Calculated properties

Crystal	Space group	Theory	ΔHf [eV/atom]
Cu2MnCl5	No. 8	r²SCAN+U+rVV10	-0.94
Mg3Pd2In9	No. 71	r2SCAN	-0.18
Sr3La3MgTe8	No. 166	r²SCAN+rVV10	-1.76
Bi5CuS8	No. 216	r²SCAN+rVV10	-0.34
C10H9Mo2N3O8	No. 2	r²SCAN+rVV10	-0.65
Ta2CrFe	No. 225	r2SCAN	0.00
MnOF	No. 92	r²SCAN+U	-2.38
Fe2MnAl	No. 71	r2SCAN	-0.11